Computed values

formula	symmetry	method	enthalpy of mixing ΔH_mix from the Pbcn end members In2O3 and Sc2O3 [meV atom⁻¹]
orthorhombic ScInO3	Pna2_1	SCAN	15.26